| formula | case | theory | remark | ²⁷Al principal hyperfine constant A_ii (smallest in magnitude) [MHz] | principal ²⁷Al hyperfine coupling of second-largest magnitude [MHz] | principal ²⁷Al hyperfine coupling of largest magnitude [MHz] |
|---|---|---|---|---|---|---|
| AlN | Ti–Zr complex (Ti_Al–Zr_Al), charge +1, spin 1/2, about Cs symmetry, nucleus: Al with 4 N at 1.86 to 1.90 Å, 3.23 Å from the atom with the most spin, mean of 2 alike | HSE06 hybrid DFT | the isotropic part lacks core polarization | 3.28 | 4.10 | 5.99 |
| sinoite (Si2N2O) | Al–Al complex (Al_Si–Al_Si), charge +1, spin 3/2, about C1 symmetry, nucleus: Al with 1 O at 1.67 Å and 3 N at 1.79 to 1.89 Å, part of the defect, 1.88 Å from the atom with the most spin | HSE06 hybrid DFT | the isotropic part lacks core polarization | -15.0 | -15.8 | -16.5 |